DFT results

At the scalar-relativistic Hartree-Fock level, an isolated pair of neutral Lu and W atoms (lowest electronic state found, relative to the separate atoms) (remark: not checked against measurements; lacks spin-orbit coupling, which matters here) shows an energy relative to the separated atoms at R = 1.1 Å of 160.6 eV, an energy relative to the separated atoms at R = 1.2 Å of 101.1 eV, an energy relative to the separated atoms at R = 1.3 Å of 65.02 eV, an energy relative to the separated atoms at R = 1.4 Å of 42.00 eV, an energy relative to the separated atoms at R = 1.5 Å of 27.50 eV and an energy relative to the separated atoms at R = 1.6 Å of 17.89 eV.

At the scalar-relativistic MP2 level, the isolated neutral V–Pt diatomic system (state: lowest found, energy reference: free atoms) (remark: not checked against measurements; lacks spin-orbit coupling, which matters here; less sure, as one determinant describes the pair poorly) shows an energy relative to the separated atoms at R = 1.8 Å of -2.896 eV.

At the scalar-relativistic r2SCAN level, the isolated neutral P–Nb diatomic system (state: lowest found, energy reference: free atoms) (remark: not checked against measurements) shows an energy relative to the separated atoms at R = 1.1 Å of 70.04 eV, an energy relative to the separated atoms at R = 1.2 Å of 44.17 eV, an energy relative to the separated atoms at R = 1.3 Å of 27.42 eV, an energy relative to the separated atoms at R = 1.4 Å of 16.58 eV, an energy relative to the separated atoms at R = 1.5 Å of 9.391 eV and an energy relative to the separated atoms at R = 1.6 Å of 4.137 eV.

According to scalar-relativistic PBE0, the isolated neutral Ar–Mo diatomic system (state: lowest found, energy reference: free atoms) (remark: not checked against measurements) has an energy relative to the separated atoms at R = 0.25 Å of 8145.8 eV, an energy relative to the separated atoms at R = 0.3 Å of 5377.6 eV, an energy relative to the separated atoms at R = 0.35 Å of 3751.4 eV, an energy relative to the separated atoms at R = 0.4 Å of 2618.3 eV, an energy relative to the separated atoms at R = 0.45 Å of 1867.3 eV and an energy relative to the separated atoms at R = 0.5 Å of 1374.6 eV.

According to scalar-relativistic Hartree-Fock, an isolated pair of neutral N and Ge atoms (lowest electronic state found, relative to the separate atoms) (remark: not checked against measurements) has an energy relative to the separated atoms at R = 0.4 Å of 891.9 eV, an energy relative to the separated atoms at R = 0.45 Å of 629.6 eV, an energy relative to the separated atoms at R = 0.5 Å of 455.0 eV, an energy relative to the separated atoms at R = 0.6 Å of 253.8 eV, an energy relative to the separated atoms at R = 0.7 Å of 151.8 eV and an energy relative to the separated atoms at R = 0.8 Å of 94.53 eV.

According to scalar-relativistic ωB97M-V, the isolated neutral Kr–Rb diatomic system (state: lowest found, energy reference: free atoms) (remark: not checked against measurements) has an energy relative to the separated atoms at R = 0.3 Å of 8500.3 eV, an energy relative to the separated atoms at R = 0.35 Å of 5753.4 eV, an energy relative to the separated atoms at R = 0.4 Å of 3984.9 eV, an energy relative to the separated atoms at R = 0.45 Å of 2870.2 eV, an energy relative to the separated atoms at R = 0.5 Å of 2146.3 eV and an energy relative to the separated atoms at R = 0.6 Å of 1166.1 eV.

According to scalar-relativistic r2SCAN, the isolated neutral Sc–Re diatomic system (state: lowest found, energy reference: free atoms) (remark: not checked against measurements) has an energy relative to the separated atoms at R = 0.7 Å of 641.8 eV, an energy relative to the separated atoms at R = 0.8 Å of 370.9 eV and an energy relative to the separated atoms at R = 0.9 Å of 217.6 eV.

At the scalar-relativistic ωB97M-V level, the isolated neutral Na–Se diatomic system (state: lowest found, energy reference: free atoms) (remark: not checked against measurements) shows an energy relative to the separated atoms at R = 1.8 Å of 1.425 eV, an energy relative to the separated atoms at R = 2 Å of -0.587 eV and an energy relative to the separated atoms at R = 2.2 Å of -1.805 eV.

According to scalar-relativistic ωB97M-V, the isolated neutral Cu–Kr diatomic system (state: lowest found, energy reference: free atoms) (remark: not checked against measurements) has an energy relative to the separated atoms at R = 2 Å of 1.291 eV, an energy relative to the separated atoms at R = 2.2 Å of 0.556 eV, an energy relative to the separated atoms at R = 2.4 Å of 0.253 eV and an energy relative to the separated atoms at R = 2.6 Å of 0.118 eV.

According to scalar-relativistic CCSD(T), the isolated neutral B–Cd diatomic system (state: lowest found, energy reference: free atoms) (remark: not checked against measurements) has an energy relative to the separated atoms at R = 0.4 Å of 947.6 eV, an energy relative to the separated atoms at R = 0.45 Å of 696.4 eV, an energy relative to the separated atoms at R = 0.5 Å of 526.4 eV, an energy relative to the separated atoms at R = 0.6 Å of 308.3 eV, an energy relative to the separated atoms at R = 0.7 Å of 179.0 eV and an energy relative to the separated atoms at R = 0.8 Å of 106.4 eV.

According to scalar-relativistic Hartree-Fock, an isolated pair of neutral Te and I atoms (lowest electronic state found, relative to the separate atoms) (remark: not checked against measurements) has an energy relative to the separated atoms at R = 2.4 Å of -0.116 eV.

According to scalar-relativistic MP2, the isolated neutral P–Zr diatomic system (state: lowest found, energy reference: free atoms) (remark: not checked against measurements) has an energy relative to the separated atoms at R = 0.6 Å of 657.5 eV, an energy relative to the separated atoms at R = 0.7 Å of 406.2 eV, an energy relative to the separated atoms at R = 0.8 Å of 265.4 eV, an energy relative to the separated atoms at R = 0.9 Å of 174.4 eV, an energy relative to the separated atoms at R = 1 Å of 113.3 eV and an energy relative to the separated atoms at R = 1.1 Å of 72.31 eV.

According to scalar-relativistic Hartree-Fock, the isolated neutral C–Au diatomic system (state: lowest found, energy reference: free atoms) (remark: not checked against measurements) has an energy relative to the separated atoms at R = 0.5 Å of 748.6 eV, an energy relative to the separated atoms at R = 0.6 Å of 420.7 eV, an energy relative to the separated atoms at R = 0.7 Å of 239.0 eV, an energy relative to the separated atoms at R = 0.8 Å of 137.3 eV, an energy relative to the separated atoms at R = 0.9 Å of 80.45 eV and an energy relative to the separated atoms at R = 1 Å of 47.87 eV.

According to scalar-relativistic CCSD(T), the isolated neutral Re–Pb diatomic system (state: lowest found, energy reference: free atoms) (remark: not checked against measurements; lacks spin-orbit coupling, which matters here) has an energy relative to the separated atoms at R = 2.2 Å of 0.044 eV and an energy relative to the separated atoms at R = 2.4 Å of -1.288 eV.

At the scalar-relativistic LDA level, the isolated neutral F–Zn diatomic system (state: lowest found, energy reference: free atoms) (remark: not checked against measurements) shows an energy relative to the separated atoms at R = 0.15 Å of 9148.9 eV, an energy relative to the separated atoms at R = 0.2 Å of 5195.1 eV, an energy relative to the separated atoms at R = 0.25 Å of 3269.4 eV, an energy relative to the separated atoms at R = 0.3 Å of 2204.4 eV, an energy relative to the separated atoms at R = 0.35 Å of 1486.2 eV and an energy relative to the separated atoms at R = 0.4 Å of 1018.2 eV.

At the scalar-relativistic MP2 level, an isolated pair of neutral Al and Br atoms (lowest electronic state found, relative to the separate atoms) (remark: not checked against measurements) shows an energy relative to the separated atoms at R = 1.8 Å of -2.010 eV and an energy relative to the separated atoms at R = 2 Å of -4.070 eV.

At the scalar-relativistic PBE0 level, the isolated neutral Ga–Cs diatomic system (state: lowest found, energy reference: free atoms) (remark: not checked against measurements) shows an energy relative to the separated atoms at R = 0.7 Å of 808.0 eV, an energy relative to the separated atoms at R = 0.8 Å of 489.7 eV, an energy relative to the separated atoms at R = 0.9 Å of 300.8 eV, an energy relative to the separated atoms at R = 1 Å of 190.9 eV, an energy relative to the separated atoms at R = 1.1 Å of 125.8 eV and an energy relative to the separated atoms at R = 1.2 Å of 85.29 eV.

At the scalar-relativistic Hartree-Fock level, the isolated neutral Mn–Ru diatomic system (state: lowest found, energy reference: free atoms) (remark: not checked against measurements) shows an energy relative to the separated atoms at R = 0.25 Å of 11178.1 eV, an energy relative to the separated atoms at R = 0.3 Å of 7247.1 eV, an energy relative to the separated atoms at R = 0.35 Å of 4853.8 eV, an energy relative to the separated atoms at R = 0.4 Å of 3386.9 eV, an energy relative to the separated atoms at R = 0.45 Å of 2423.6 eV and an energy relative to the separated atoms at R = 0.5 Å of 1778.0 eV.

According to scalar-relativistic ωB97M-V, the isolated neutral Li–Ar diatomic system (state: lowest found, energy reference: free atoms) (remark: not checked against measurements) has an energy relative to the separated atoms at R = 0.05 Å of 11050.4 eV, an energy relative to the separated atoms at R = 0.07 Å of 7057.9 eV, an energy relative to the separated atoms at R = 0.1 Å of 4208.7 eV, an energy relative to the separated atoms at R = 0.125 Å of 2972.9 eV, an energy relative to the separated atoms at R = 0.15 Å of 2211.2 eV and an energy relative to the separated atoms at R = 0.2 Å of 1360.5 eV.

At the scalar-relativistic r2SCAN level, an isolated pair of neutral C and Cs atoms (lowest electronic state found, relative to the separate atoms) (remark: not checked against measurements) shows an energy relative to the separated atoms at R = 0.45 Å of 945.2 eV, an energy relative to the separated atoms at R = 0.5 Å of 705.9 eV, an energy relative to the separated atoms at R = 0.6 Å of 407.6 eV, an energy relative to the separated atoms at R = 0.7 Å of 249.4 eV, an energy relative to the separated atoms at R = 0.8 Å of 160.6 eV and an energy relative to the separated atoms at R = 0.9 Å of 106.1 eV.

According to scalar-relativistic CCSD(T), the isolated neutral Se–Sr diatomic system (state: lowest found, energy reference: free atoms) (remark: not checked against measurements) has an energy relative to the separated atoms at R = 0.8 Å of 393.7 eV, an energy relative to the separated atoms at R = 0.9 Å of 255.4 eV, an energy relative to the separated atoms at R = 1 Å of 170.8 eV, an energy relative to the separated atoms at R = 1.1 Å of 115.3 eV, an energy relative to the separated atoms at R = 1.2 Å of 77.96 eV and an energy relative to the separated atoms at R = 1.3 Å of 52.68 eV.

According to scalar-relativistic LDA, an isolated pair of neutral As and Re atoms (lowest electronic state found, relative to the separate atoms) (remark: not checked against measurements) has an energy relative to the separated atoms at R = 0.8 Å of 490.0 eV and an energy relative to the separated atoms at R = 0.9 Å of 297.9 eV.

At the scalar-relativistic ωB97M-V level, the isolated neutral S–Se diatomic system (state: lowest found, energy reference: free atoms) (remark: not checked against measurements) shows an energy relative to the separated atoms at R = 0.5 Å of 1089.0 eV, an energy relative to the separated atoms at R = 0.6 Å of 601.9 eV, an energy relative to the separated atoms at R = 0.7 Å of 353.6 eV, an energy relative to the separated atoms at R = 0.8 Å of 222.2 eV, an energy relative to the separated atoms at R = 0.9 Å of 145.5 eV and an energy relative to the separated atoms at R = 1 Å of 96.12 eV.

According to scalar-relativistic CCSD(T), the isolated neutral Al–Sr diatomic system (state: lowest found, energy reference: free atoms) (remark: not checked against measurements) has an energy relative to the separated atoms at R = 2 Å of 4.332 eV, an energy relative to the separated atoms at R = 2.2 Å of 2.309 eV, an energy relative to the separated atoms at R = 2.4 Å of 1.126 eV, an energy relative to the separated atoms at R = 2.6 Å of 0.492 eV and an energy relative to the separated atoms at R = 2.8 Å of 0.098 eV.